First-principles data

Compound	System	Method	Remark	Result
clean Si(001)-2×1, with one Ge atom just under the site	reaction SiH3CH3(g) → SiH2CH3* + H* (dissociative adsorption) at the two atoms of one dimer (bare Si and bare Si), 2.36 nm² cell	r²SCAN+rVV10	this method missed its lab check on barriers	Ea from the adsorbed state 0.33 eV; ΔETS with reactants at infinite separation as reference -0.29 eV; reverse reaction barrier 2.07 eV; Ea,overall (largest energy increase from any state to a later one) 0.33 eV
Si(100)-(2×1) with H-Si-Si-H surface dimers	reaction Si-H* + Zr(NMe2)4 → Si-Zr(NMe2)3* + HNMe2 (ligand exchange on a hydrogen-ended surface), surface supercell of 1.18 nm²	rev-vdW-DF2//r²SCAN+rVV10	not checked against measurements	Ea from the adsorbed state 0.46 eV; ΔETS with reactants at infinite separation as reference -0.17 eV; energy barrier of the reverse surface reaction, from adsorbed products 0.49 eV; ΔE‡_overall, largest rise from any state to a subsequent one, desorption step included 0.46 eV